compound  system  functional  remark  s-projected atomic spin population (PAW sphere) [electrons]  p spin population ρp inside the atom's PAW sphere [electrons]
amorphous InGaZnO₄ cooled from the melt at 270 K/ps  O atom (neighbours Ga at 1.89 Å (which has 3 O), In at 2.06 Å (4 O), In at 2.21 Å (6 O); 2.41 Å from the defect) at an O vacancy holding one H (charge 0; as H on metal; the missing O was bonded to 2 In and 1 Ga; nearest metals Ga at 1.9 Å, In at 2.3 Å, Zn at 2.7 Å, In at 2.7 Å and In at 3.6 Å)  HSE06 on r2SCAN geometries  a learned potential made the glass; it may ionize in a larger cell; this form is never the stable one in HSE06  0.009  0.054